Computed values

| Compound | Space group | Theory | Result |
|---|---|---|---|
| CuBSeS | I2$_{1}$2$_{1}$2$_{1}$, #24 | r2SCAN | computed electronic band gap 1.8 eV |
| Sr$_{2}$ZrSe$_{4}$ | P2$_{1}$/m, #11 | r2SCAN | magnetization M 0.0 μB per atom |